An In atom (bonded to 5 O; 2.24 Å from the defect) at an O vacancy (charge +2; the missing O was bonded to 1 In and 2 Zn; nearest metals In at 2.2 Å, Zn at 2.4 Å, Zn at 2.5 Å, Ga at 2.7 Å and Ga at 2.8 Å) in am-InGaZnO4 was studied in HSE06 on r2SCAN geometries (remark: such values missed their lab check, which had only other elements; a learned potential made the glass; the sign means little, as η is near 1), where its nuclear quadrupole interaction constant C_Q(¹¹⁵In) equals 219 MHz. Within r2SCAN, an In atom (bonded to 5 O; 3.79 Å from the defect) at interstitial H (charge -1; as H on metal; nearest metals In at 1.8 Å, In at 1.9 Å, In at 2.8 Å, In at 2.9 Å and In at 3.5 Å) in amorphous In2O3 (remark: such values missed their lab check, which had only other elements; a learned potential made the glass; usually not the lowest form at this charge) is found to have a nuclear quadrupole interaction constant C_Q(¹¹⁵In) of 92 MHz and an electric-field-gradient (EFG) asymmetry η of 0.21. An In atom (bonded to 5 O; to 6 O without the defect; 3.51 Å from the defect) at an O vacancy holding two H (charge 0; as two H on metals; the missing O was bonded to 1 In, 1 Ga and 1 Zn; nearest metals Zn at 1.9 Å, Ga at 1.9 Å, In at 2.3 Å, Zn at 3.4 Å and Zn at 3.5 Å) in amorphous phase of In-Ga-Zn-O with 5:1:6 cation stoichiometry was studied in HSE06 on r2SCAN geometries (remark: such values missed their lab check, which had only other elements; a learned potential made the glass; the sign means little, as η is near 1), where its nuclear quadrupole interaction constant C_Q(¹¹⁵In) equals 215 MHz. An In atom (bonded to 5 O at 2.10 to 2.25 Å) in amorphous phase of In-Ga-Zn-O with 3:1:1 cation stoichiometry (defect-free, quenched sample 2) was studied in HSE06 on r2SCAN geometries (remark: such values missed their lab check, which had only other elements; a learned potential made the glass), where its nuclear quadrupole interaction constant C_Q(¹¹⁵In) equals -182 MHz. An In atom (bonded to 6 O at 2.05 to 2.45 Å) in amorphous phase of In-Ga-Zn-O with 2:1:1 cation stoichiometry (defect-free, quenched sample 6) was studied in r2SCAN (remark: such values missed their lab check, which had only other elements; a learned potential made the glass), where its nuclear quadrupole interaction constant C_Q(¹¹⁵In) equals -254 MHz and its electric-field-gradient (EFG) asymmetry η equals 0.21. An In atom (neighbours O at 2.16, 2.18, 2.22, 2.23, 2.46 and 2.53 Å; H at 1.78 Å; nearest metal Zn at 2.97 Å; 1.78 Å from the defect) at interstitial H (charge -1; as H on metal; nearest metals In at 1.8 Å, In at 2.1 Å, Zn at 2.3 Å, In at 3.2 Å and In at 3.3 Å) in amorphous In-Ga-Zn oxide (In:Ga:Zn = 5:1:3) was studied in LAK on r2SCAN geometries (remark: such values missed their lab check, which had only other elements; a learned potential made the glass; usually not the lowest form at this charge; includes a lasting rearrangement of the glass), where its nuclear quadrupole interaction constant C_Q(¹¹⁵In) equals -267 MHz and its electric-field-gradient (EFG) asymmetry η equals 0.83. An In atom (bonded to 5 O; 3.59 Å from the defect) at an O vacancy (charge +2; the missing O was bonded to 2 In and 1 Ga; nearest metals In at 2.0 Å, In at 2.2 Å, Ga at 2.3 Å, In at 3.6 Å and Zn at 3.8 Å) in amorphous phase of In-Ga-Zn-O with 10:1:1 cation stoichiometry was studied in r2SCAN (remark: such values missed their lab check, which had only other elements; a learned potential made the glass; includes a lasting rearrangement of the glass), where its nuclear quadrupole interaction constant C_Q(¹¹⁵In) equals -121 MHz and its electric-field-gradient (EFG) asymmetry η equals 0.62. Within HSE06 on r2SCAN geometries, an In atom (bonded to 5 O; 3.69 Å from the defect) at interstitial H (charge -1; as H on metal; nearest metals Ga at 1.6 Å, In at 2.5 Å, In at 2.7 Å, Ga at 3.2 Å and Ga at 3.3 Å) in amorphous In-Ga-Zn oxide (In:Ga:Zn = 3:2:1) (remark: such values missed their lab check, which had only other elements; a learned potential made the glass; usually not the lowest form at this charge; includes a lasting rearrangement of the glass) is found to have a nuclear quadrupole interaction constant C_Q(¹¹⁵In) of 82 MHz. An In atom (bonded to 5 O; to 4 O without the defect; 2.74 Å from the defect) at interstitial H (charge -1; as a hydroxyl; nearest metals Zn at 2.3 Å, Ga at 2.3 Å, Zn at 2.6 Å, Zn at 2.7 Å and In at 2.7 Å) in amorphous In-Ga-Zn oxide (In:Ga:Zn = 4:2:3) was studied in r2SCAN (remark: such values missed their lab check, which had only other elements; a learned potential made the glass; metals trap two of the electrons, and in HSE06 such forms are almost never as stable as charge +1), where its nuclear quadrupole interaction constant C_Q(¹¹⁵In) equals 151 MHz and its electric-field-gradient (EFG) asymmetry η equals 0.25.